First-principles data

a-InGaZnO4 (6.9 OH/nm²), band of the O-H stretch of hydrogen-bonded OH bonded to two Zn (the lower in wavenumber of 2 such; one mode per cell) at the reacting site after the step O-MoO2Cl* + H2O → O-MoO2(OH)* + HCl (earlier: MoO2Cl2 binds at O-H and loses Cl as HCl), 1.2 nm² supercell
functional: r2SCAN+rVV10
remark: such values missed their lab check in r2SCAN+rVV10; one small patch, and a learned potential made the glass; the product may have lower forms
harmonic vibrational frequency: 3584 cm^-1
harmonic band position after H → D exchange: 2609 cm^-1